crystal  symmetry  case  theory  remark  result
CrMn₂Co  P4/mmm  -  GGA-PBEsol  doubtful  D(E) averaged from about 0.2 eV below to about 0.2 eV above EF 0.471 states/eV per atom; mean Fermi speed 2.444 10⁵ m/s; spin polarisation of the electronic states near the Fermi level 41.40 %; G_Hill 109.9 GPa; Young's modulus E in the Hill approximation 277.6 GPa; C11 315.4 GPa
Ag₂SnS₂Se(100)  Cmc2₁  18.3 Å thick layer  LDA  -  IP 5.50 eV
Sc₂Ru₃In(100)  Cmmm  8.8 Å thick layer  r2SCAN+D3(BJ)-ATM  -  surface energy 2.21 J m⁻²
Rb₁₀CuAuO₄Te₂  I4/mmm  -  PBEsol+D3(BJ)  -  mean atomic volume 31.0 Å³/atom
NbWMoS₆  P3m1  S_W⁰ center, 36-atom simulation cell  GFN1-xTB (tight binding)  doubtful: it relaxed to a cell whose proportions differ from the given one's by over 8%  D(E) averaged from about 0.4 eV below to about 0.4 eV above EF 0.454 states/eV per atom
Fe₂PtB₂  P4/mbm  -  r²SCAN  -  transverse wave speed cT in a polycrystalline solid 3.079 km/s; Debye temperature (elastic) 474.9 K
Ba₄SbSe₂Br  I4/mmm  Vac_Ba⁰ center (next to 2 Br, 2 Sb and 2 Se), 32 atoms per supercell, pure elements as reference  GGA-PBEsol  -  formation energy E_f 4.00 eV
Hf₂CSn(112̄0)  R3m  9.9 Å thick layer  GGA-PBEsol  -  workfunction 3.61 eV
BaNi₂Si  -  (100) surface slab, about 10 Å thick, with strontium in place of the outermost barium  GGA-PBEsol  -  mean nearest-neighbour (NN) spacing 2.464 Å; separation of the outermost nuclei along the surface normal 8.469 Å; nearest-neighbour distance from a substitution site to the rest of the slab 2.980 Å
Sr2Au6AgZn  C2/m  neutral Au vacancy (site 1 of 2), 30-atom cell  r²SCAN  -  average outward relaxation of the first-neighbor shell around the defect -0.027 Å; displacement d_max of the most displaced host atom 0.144 Å
AlN  F4̄3m  Co_Al center, sublattice concentration 1/27  PBEsol+DMFT  -  largest long-lived d-shell local moment in the paramagnetic state 3.588 μ_B; largest instantaneous d-shell magnetic moment 3.641 μ_B
TiMo₂NbC₄  P1̄  Nb_Mo⁰ center, 32-atom simulation cell  HLE17  -  D(E) averaged from about 0.4 eV below to about 0.4 eV above EF 0.364 states/eV per atom